First-principles data

Within revPBE, the (100) surface of IrSbS [Pmn21] (3.8 Å film) is found to have a surface energy of 0.7 J/m2.
Within PBE, the (010) facet of ordered W0.6Mo0.4 [Fmmm, no. 69] (slab thickness = 6.8 Å) is found to have a surface energy of 3.1 J/m2.
The (100) surface of LaRu2As2 [I4/mmm] (6.3 Å film) was studied in r2SCAN, where its surface energy equals 1.6 J/m2.
Within PBEsol, the (100) facet of ordered CrP0.5As0.5 [Pmn21, no. 31] (slab thickness = 4.7 Å) (remark: doubtful) is found to have a surface energy of 2.0 J/m2.
The (010) facet of TiCoNi2Al2 [Amm2, no. 38] (slab thickness = 8.1 Å) was studied in r2SCAN, where its surface energy equals 2.0 J/m2.
Within SevenNet-0 (machine-learned potential), the (001) facet of Ta2NbC3 [I4/mmm, no. 139] (slab thickness = 6.7 Å) is found to have a surface energy of 1.7 J/m2.
The (010) surface of K2PdO2 [Immm] (7.9 Å film) was studied in PBEsol, where its surface energy equals 0.6 J/m2.
The (110) facet of Ru2CoCu [Pmmm, no. 47] (slab thickness = 4.2 Å) was studied in SevenNet-l3i5 (machine-learned potential), where its surface energy equals 1.7 J/m2.